DFT results

Q: What does r2SCAN meta-GGA give for Ca3Ni2 (Cmmm)?
A: The calculated bandgap energy is 0.00 eV.

Q: What does HSE06 hybrid DFT give for RaAg2SnSe4 (I222)?
A: The calculated bandgap energy is 1.00 eV.

Q: What does r2SCAN meta-GGA give for SrLa3Cu4O10 (Pm)?
A: The calculated bandgap energy is 0.00 eV.

Q: What does HSE06 hybrid DFT give for ordered CuSe0.5S0.5 (I-42d)?
A: The calculated bandgap energy is 0.00 eV.

Q: What does r2SCAN meta-GGA give for Ca2Ge2Si (C2/m)?
A: The calculated bandgap energy is 0.00 eV.

Q: What does r2SCAN+rVV10 give for HfP2S7 (Fddd)?
A: The calculated bandgap energy is 2.02 eV.

Task: estimate the HSE06 hybrid DFT result for Cs2Cu2NiF6 (C2/m).
Answer: calculated bandgap energy 3.27 eV

Q: What does HSE06 hybrid DFT give for CrRhGeO6 (P42nm)?
A: The calculated bandgap energy is 0.09 eV.

Task: estimate the HSE06 hybrid DFT result for Ba2HoOsO6 (Fm-3m) (remark: 4f levels left out).
Answer: calculated bandgap energy 1.88 eV

Task: estimate the HSE06 hybrid DFT result for Ca2YTaO6 (I4/m).
Answer: calculated bandgap energy 5.45 eV

Q: What does HSE06 hybrid DFT give for Ra2CdReO6 (Fm-3m)?
A: The calculated bandgap energy is 1.26 eV.

Q: What does HSE06 hybrid DFT give for LaRuSbO (P4/nmm)?
A: The calculated bandgap energy is 0.00 eV.